DFT results

We ran RPBE//rev-vdW-DF2 on the reaction ZrCp2Cl2* + AlH3* → ZrCp2Cl* + AlH3Cl* on Al-terminated D023-ZrAl3(110) and found that its energy barrier measured from the isolated adsorbed reactants is 1.09 eV.
We ran RPBE//rev-vdW-DF2 on the HfNBr<sub>2</sub> + H → HfNBr + HBr reaction with all species adsorbed on Hf/N-terminated HfN(100) (remark: freeing the products takes more than this barrier; a much lower path may exist; the path's real top is probably higher; only an estimate, as no saddle converged; a reactant or product has no intact minimum) and found that its energy barrier measured from the isolated adsorbed reactants is 3.18 eV.
When the reaction Rh(cod)(Cp)* + O* → Rh(cyclo[CCH2CH2CHCHCH2CH2CH])(Cp)* + OH* on Rh(100) (cod: 1,5-cyclooctadiene) is calculated with RPBE//rev-vdW-DF2, the energy barrier measured from the isolated adsorbed reactants is 1.68 eV.
When the reaction Mo(CH2CHCH2)Cp(CO)2* + O* → MoCp(CO)2* + CH2CH(CH2)O* on Mo(110) precovered with 4.6 O per nm² (1.75 nm² cell) is calculated with rev-vdW-DF2 (remark: this method missed its lab check on clean surfaces' barriers; only an estimate, as no saddle converged), the energy barrier measured from the isolated adsorbed reactants is 1.88 eV.
When the reaction Ni(C2H5)Cl* + H* → NiCl* + C2H6* on Al-terminated Ni2Al3(10-11) is calculated with RPBE//rev-vdW-DF2 (remark: the saddle is only one stage's, and another may be higher; DFT didn't follow the whole path), the energy barrier measured from the isolated adsorbed reactants is 0.87 eV.
When the reaction Ti(CH3)Cl3* + H* → Ti(CH3)Cl2* + HCl* on Al-terminated γ-TiAl(110) precovered with 8.8 H per nm² (surface cell area 1.37 nm²) is calculated with rev-vdW-DF2 (remark: this method missed its lab check on clean surfaces' barriers; only an estimate, as no saddle converged), the energy barrier measured from the isolated adsorbed reactants is 2.19 eV and the ΔE<sub>a</sub>,app (covered − clean), with gas-phase reference states is 0.28 eV.
We ran RPBE//rev-vdW-DF2 on the reaction TaHCp2(NH)* + H* → TaCp2(NH)* + H2* on N-terminated ε-TaN(10-11) (remark: the barrier may be far too high, as the path may not begin at the reactant's lowest pose; the path's real top is probably higher; probably too high; only an estimate, as no saddle converged; a reactant or product has no intact minimum) and found that its energy barrier measured from the isolated adsorbed reactants is 1.42 eV.
When the reaction Hf(CH3O)(MeCp)2(CH3)* + H* → Hf(MeCp)2(CH3)* + CH3OH* on Si-terminated HfSi(210) (axes b < c < a) is calculated with r2SCAN+rVV10//rev-vdW-DF2 (remark: the same calculation in rev-vdW-DF2 missed its lab check), the energy barrier measured from the isolated adsorbed reactants is 1.75 eV.
We ran RPBE//rev-vdW-DF2 on the reaction SiH<sub>4</sub>* + Br* → SiH<sub>3</sub>* + HBr* on Si-terminated tetragonal WSi<sub>2</sub>(112) precovered with 6.4 Br per nm² (surface cell area 1.24 nm²) (remark: the surface itself rearranges; the layer rearranges into a higher form than its reference, and a lower one may exist; the layer has a lower arrangement that the search missed; the barrier may be too high, as the path starts above the reactants' lowest state) and found that its energy barrier measured from the isolated adsorbed reactants is 2.73 eV.
When the reaction HI* + O* → OH* + I* on Al/Cu-terminated θ-CuAl2(101) is calculated with RPBE//rev-vdW-DF2, the energy barrier measured from the isolated adsorbed reactants is 0.19 eV.
When the reaction Ir(cod)(Cp)* + H* → Ir(cod)* + CpH* on Ir(211) (cod: 1,5-cyclooctadiene) is calculated with r2SCAN+rVV10//rev-vdW-DF2 (remark: the same calculation in rev-vdW-DF2 missed its lab check; an adsorbate's ring lies on the surface, and has nearly left its metal; the saddle is only one stage's, and another may be higher; the barrier may be far too high, as the path may not begin at the reactant's lowest pose; DFT didn't follow the whole path), the energy barrier measured from the isolated adsorbed reactants is 3.12 eV.
When the reaction SiCH3* + H* → CH4* + Si* on Mo/Si-terminated tetragonal MoSi2(110) is calculated with RPBE//rev-vdW-DF2, the energy barrier measured from the isolated adsorbed reactants is 2.26 eV.
When the reaction MoH2* + H* → MoH* + H2* on Si-terminated Mo5Si3(110) is calculated with optB88-vdW//rev-vdW-DF2 (remark: the same calculation in rev-vdW-DF2 missed its lab check; a much lower path may exist), the energy barrier measured from the isolated adsorbed reactants is 1.95 eV.
We ran r2SCAN+rVV10//rev-vdW-DF2 on Al(N(CH3)2)2(ad) + RuF5(ad) → Al(N(CH3)2)2F(ad) + RuF4(ad) on RuAl(110) (Al/Ru-terminated) (remark: the same calculation in rev-vdW-DF2 missed its lab check; a lower path, on which other bonds change too, may exist; the slab's lower magnetic state isn't used) and found that its energy barrier measured from the isolated adsorbed reactants is 0.59 eV.
When the reaction Ru(CH3)Cp(CO)2* + O* → Ru(CH2)Cp(CO)2* + OH* on Ru(0001) precovered with 10.1 O per nm² (1.59 nm² cell) is calculated with rev-vdW-DF2 (remark: this method missed its lab check on clean surfaces' barriers; the barrier may be too high, as the path starts above the reactants' lowest state), the energy barrier measured from the isolated adsorbed reactants is 1.83 eV.
We ran optB88-vdW//rev-vdW-DF2 on the step in which adsorbed WO(C<sub>2</sub>H<sub>5</sub>)F<sub>3</sub> and adsorbed H react to give adsorbed WOF<sub>3</sub> and adsorbed C<sub>2</sub>H<sub>6</sub> on W(110) (remark: the same calculation in rev-vdW-DF2 missed its lab check) and found that its energy barrier measured from the isolated adsorbed reactants is 1.12 eV.